the reaction CH3O* → CH3* + O* on Si-terminated Mo5Si3(110) / r²SCAN+rVV10//rev-vdW-DF2 (remark: the same calculation in rev-vdW-DF2 missed its lab check) / activation energy from the adsorbed reactant 1.25 eV
Al(N(CH3)3) adsorbed on Al-terminated NiAl(100) / RPBE//rev-vdW-DF2 (remark: the same calculation in rev-vdW-DF2 missed its lab check) / formation energy taking Al(s), CH4(g), NH3(g) and H2(g) as the reference states 2.01 eV